First-principles data

According to r2SCAN meta-GGA, HfSc2N in Immm (+2.4% biaxial strain in the (001) plane) has a cell volume per atom of 19 Å3/atom.